Computed values

At the r2SCAN level, SrPtSn (P2₁3) shows a 589 nm reflectivity of 52.20 %, a n(589 nm) of 2.694, an extinction coefficient κ (λ = 589 nm) of 2.983, a n(193 nm) of 1.257 and an extinction coefficient κ (λ = 193 nm) of 1.481.

At the r2SCAN level, HfMn₃Li₈ (P3m1) (using the HfMn₃Zn₈ cell parameters) shows a net magnetization of 1.0 μB/atom.

According to PBEsol, Ta₄Os₂NiPdSn₄ (I4̄) (-1.5% (001) biaxial strain) has a volume of 19 A^3/atom.

According to MEAM (force field), L12 PtNi3 (Pm-3m) (+2% biaxial strain in the (111) plane, other dimensions held) has an energy difference ΔE with respect to the unstrained lattice of 13.50 meV per atom and a mean biaxial stress (tension positive) of 8.526 GPa.